compound & space group & case & functional & result \\
\hline
K$_{2}$DyCl$_{5}$ & Pnma & - & r²SCAN+rVV10 & ΔH$_{f}$ -2.58 eV atom⁻¹ \\
ZnBeGe$_{2}$N$_{4}$ & I$\bar{4}$ & Co on the Ge site ($\mathrm{Co_{Ge}}$) & r²SCAN, against HSE06's band edges & E$_{C}$ − E$_{D}$ 2.63 eV; acceptor transition level relative to the valence band maximum 1.88 eV; ionisation energy of the defect's deepest level with respect to the closer band edge 1.88 eV \\